crystal & symmetry & system & method & remark & result \\
\hline
Sn₃Ge₂S₁₀ & P-3m1 & -0.8% biaxial strain parallel to (0001) & rVV10 & - & elastic strain energy 1.269 meV per atom; average in-plane stress (tensile positive) -1.156 GPa \\
TaCuGaAl & Pmmm & - & DFT-PBEsol & - & room-temperature resistivity 7.9 μΩ-cm \\
GaSnSe₃ & P-31m & - & rVV10 & - & average volume per atom 27.1 Å^3/atom \\
Ti5Mo & P-1 & - & DFT (r2SCAN) & - & DOS near E_F (about ±0.2 eV) 1.125 states/eV per atom \\
Sc₃SiTeSe & Imm2 & - & hybrid DFT (HSE06) & - & DOS near E_F (about ±0.4 eV) 0.303 states/eV per atom; maximum zone-centre vibrational frequency of the computational cell 360.9 cm-1 \\
ScRh₃B₂ & P6/mmm & - & PET-MAD-S 1.6 (machine-learned potential) & - & C44 112.8 GPa; isotropic Poisson ratio (VRH) 0.305; isotropic aggregate V_P 6.494 km/s; transverse sound velocity v_t of the polycrystalline aggregate 3.437 km/s; θ_D from elastic constants 492.4 K \\
Ga4AlN2P3 & R3m & - & DFT-PBEsol & - & minimum optical phonon frequency ω_min at the Γ point (imaginary modes negative) 59.39 cm-1 \\
NiZrF6 & R-3 & - & HISS & doubtful & conduction-band effective mass 1.70 mₑ \\
Na₂AcYS₄ & P2/m & 4.5 GPa & PET-MAD-S 1.6 (machine-learned potential) & - & minimum optical phonon frequency ω_min at the Γ point (imaginary modes negative) 59.87 cm-1 \\
Cd3Hg2Se3Te2 & Cm & - & hybrid DFT (HSE06) & - & average volume per atom 31.5 Å^3/atom \\
InAlSb₂ & P3m1 & - & DFT (LDA) & - & formation energy from the elements -0.10 eV per atom \\
AlB₂ & P6/mmm & +1% uniaxial strain parallel to [0001] & hybrid DFT (HSE06) & - & computed E_g 0.00 eV \\
Zn₂InGa₃O₈ & R-3m & - & SevenNet-0 (machine-learned potential) & - & incompressibility 159 GPa \\
Ba₂CaSe₃ & P-3m1 & - & DFT (LDA) & - & conduction-band effective mass 0.37 mₑ \\
ZrIn₃ & I4/mmm & +2.4% biaxial strain parallel to (001) & MS-PBEl & - & DOS near E_F (about ±0.2 eV) 0.414 states/eV per atom; average band velocity magnitude at E_F 5.747 10⁵ m/s; elastic strain energy 14.13 meV per atom; average in-plane stress (tensile positive) 4.029 GPa \\
AlPtNiZn & I-4m2 & - & DFT (r2SCAN) & - & formation energy from the elements -0.67 eV per atom \\
cubic perovskite CsMgCl3 & Pm-3m & - & DFT (r2SCAN) & doubtful & harmonic mean of the directional hole effective masses 1.330 mₑ \\
AlTaW₄ & Cmmm & - & hybrid DFT (HSE06) & - & incompressibility 253 GPa \\
Mg3CdO4 & C2/m & - & RPA@r2SCAN & - & formation energy from the elements -2.55 eV per atom \\
Ba₂Sr₂AsSbCl₂ & P2/m & - & DFT-PBEsol & - & incompressibility 26 GPa \\
Au2HgSnSeTe3 & Cm & - & SG4 & - & DOS near E_F (about ±0.2 eV) 0.117 states/eV per atom \\
Cd₃ZnSe₄ & P-4m2 & - & PET-MAD-S 1.6 (machine-learned potential) & - & formation energy from the elements -0.78 eV per atom \\
Cu2HgGeS2Te2 & C2 & +2% biaxial strain in the (010) plane, other dimensions held & DFT-PBEsol & - & minimum optical phonon frequency ω_min at the Γ point (imaginary modes negative) 40.74 cm-1 \\
BaSr₂AlO & P4/mmm & - & hybrid DFT (HSE06) & - & average volume per atom 29.3 Å^3/atom \\